Calculated properties

surface dissociation step N$_2$(ad) → 2 N(ad) on ruthenium(0001) with a pre-existing oxygen coverage of 11.8 atoms per nm², supercell area of 1.02 nm² by harmonic transition-state theory on RPBE//rev-vdW-DF2 => log10(k$_{rev}$/s⁻¹) at 300 °C, per site at unit coverages -9.7, log10 of the reactive sticking coefficient at 300 °C, neglecting site blocking by the layer -36.2
Ge, magnesium interstitial defect by r2SCAN with HSE06 band edges (remark: a lower state may be missing; a further charge may be stable; this method missed its lab check) => highest stable charge q 2 e, lowest stable charge state 0.00 e